r2SCAN with HSE06 band edges run on ordered Mg0.125Zn0.875Se (space group F-43m), P_{i} defect, ordered alloy, elemental reference states for all atomic chemical potentials (remark: a lower state may be missing; not checked against measurements) finished: defect formation energy E^f for a mid-gap Fermi level = 3.23 eV, thermodynamically stable charge state at EF = E_VBM + Eg/2 = 1 e
r2SCAN ΔSCF on r2SCAN+rVV10 geometries run on hydroxylated (111)-oriented slab of bixbyite In2O3 with 3.4 bridged OH groups per nm², surface In atom (bonded to 5 O; 1.5 Å below the adsorbate-free surface's top heavy atom) beside the adsorbed product of the step O-H* + Si2Cl6 → O-Si(SiCl3)Cl2* + HCl (SiCl3 = trichlorosilyl), at a coverage of 0.56/nm² (remark: its lab check passed, but had no case like this; the product may have lower forms) finished: indium 3d5/2 core-electron binding energy shift (ΔCEBE) from the same level in the substrate = 0.49 eV, In 3d5/2 CLS in the initial-state approximation, relative to the substrate peak = 0.46 eV, final-state contribution to the In 3d5/2 core-level shift relative to the substrate peak = 0.03 eV